Task: estimate the PBEsol on HSE06 geometries result for the (H$_{i}$–O$_{i}$) defect complex in zinc-blende SiGe (an ordered alloy, charge 0, spin 1/2, about Cs symmetry, nucleus: H with 1 Si at 1.52 Å, part of the defect, 4.59 Å from the atom with the most spin) (remark: this charge is never the stable one).
Answer: ¹H isotropic hyperfine coupling constant -0.75 MHz, axial component b of the ¹H hyperfine tensor (with A∥ = a + 2b) 0.38 MHz and Voronoi spin population of the atom 0.005 electrons

Q: What does PBEsol on HSE06 geometries give for interstitial H next to interstitial H in alpha-quartz SiO2 (space group P3221) (charge -1, spin 1/2, about C2 symmetry, nucleus: H with 1 H at 1.39 Å and 1 Si at 1.63 Å, part of the defect and with the most spin, mean of 2 alike) (remark: this charge is never the stable one)?
A: The ¹H isotropic hyperfine coupling constant is 602 MHz, the axial component b of the ¹H hyperfine tensor (with A∥ = a + 2b) is 5.82 MHz and the Voronoi spin population of the atom is 0.381 electrons.

Q: What does HSE give for interstitial H next to interstitial N in wurtzite AlN (space group P63mc) (charge -1, spin 1/2, about Cs symmetry, nucleus: H with 1 N at 1.01 Å, part of the defect, 2.81 Å from the atom with the most spin) (remark: this charge is never the stable one)?
A: The ¹H isotropic hyperfine coupling constant is 75.1 MHz, the axial component b of the ¹H hyperfine tensor (with A∥ = a + 2b) is -7.48 MHz, the Voronoi spin population of the atom is 0.060 electrons, the s-projected spin magnetization within the atom's PAW sphere is 0.018 electrons and the p-projected spin magnetization within the atom's PAW sphere is 0.003 electrons.

Q: What does DD-PBE0 on HSE06 geometries give for interstitial H next to interstitial H in Si2N2O (space group Cmc21) (charge +1, spin 1/2, about C1 symmetry, nucleus: H with 1 H at 1.52 Å, part of the defect and with the most spin) (remark: this charge is never the stable one)?
A: The ¹H isotropic hyperfine coupling constant is 1368 MHz, the axial component b of the ¹H hyperfine tensor (with A∥ = a + 2b) is 3.94 MHz and the Voronoi spin population of the atom is 0.759 electrons.

Task: estimate the r²SCAN on HSE06 geometries result for the (Ge$_{Si}$–H$_{i}$) defect complex in 4H-SiC (space group No. 186) (4H polytype, charge 0, spin 1/2, on the quasi-cubic site of Si, about Cs symmetry, nucleus: H with 3 Si at 1.93 to 1.95 Å and 3 C at 2.09 to 2.12 Å, part of the defect and with the most spin) (remark: this charge is never the stable one).
Answer: ¹H isotropic hyperfine coupling constant 1066 MHz, axial component b of the ¹H hyperfine tensor (with A∥ = a + 2b) -0.47 MHz and Voronoi spin population of the atom 0.470 electrons

Task: estimate the PBEsol on HSE06 geometries result for F on O's site next to interstitial H in α-Al2O3 (space group R-3c) (charge -1, spin 1/2, about C1 symmetry, nucleus: H with 1 Al at 1.58 Å, part of the defect, 2.17 Å from the atom with the most spin) (remark: this charge is never the stable one).
Answer: ¹H isotropic hyperfine coupling constant 72.9 MHz, axial component b of the ¹H hyperfine tensor (with A∥ = a + 2b) 12.0 MHz and Voronoi spin population of the atom 0.137 electrons

Task: estimate the HSE result for the (V$_{Si}$–H$_{i}$) defect complex in diamond cubic Si (space group No. 227) (charge -1, spin 1, about C3v symmetry, nucleus: H with 1 Si at 1.48 Å, part of the defect, 2.72 Å from the atom with the most spin) (remark: the ground state is unsure).
Answer: ¹H isotropic hyperfine coupling constant -1.35 MHz, axial component b of the ¹H hyperfine tensor (with A∥ = a + 2b) 0.44 MHz, Voronoi spin population of the atom 0.094 electrons, s-projected spin magnetization within the atom's PAW sphere -0.001 electrons and p-projected spin magnetization within the atom's PAW sphere 0.001 electrons